Calculated properties

compound & symmetry & case & theory & remark & isotropic component of the ¹⁷⁷Hf hyperfine tensor [MHz] & dipolar ¹⁷⁷Hf hyperfine coupling constant T (A∥ = a$_{iso}$ + 2T) [MHz] \\
\hline
monoclinic HfO$_{2}$ & P2$_{1}$/c, #14 & Nb$_{Hf}$-F$_{O}$ associate, charge -1, spin 1/2, on the O site with 3 Hf at a mean 2.08 Å, about C1 symmetry, nucleus: Hf with 7 O at 2.01 to 2.29 Å, 4.01 Å from the atom with the most spin & DD-PBE0 on HSE06 geometries & hardly checked against measurements for such a metal; this charge is never the stable one; the isotropic part lacks core polarization & 6.43 & 0.21 \\